{"formula": "C-type Y2O3", "case": "antimony replacing yttrium, charge -3, spin 1/2, on the Y site with 6 O at a mean 2.28 Å, about C2 symmetry, nucleus: Y with 6 O at 2.15 to 2.36 Å, 3.67 Å from the atom with the most spin, mean of 2 alike", "xc": "hybrid DFT (HSE06)", "remark": "this charge is never the stable one; the isotropic part lacks core polarization", "isotropic ⁸⁹Y hyperfine coupling a [MHz]": -2.80, "axial ⁸⁹Y hyperfine coupling b (A∥ = a + 2b) [MHz]": -0.83}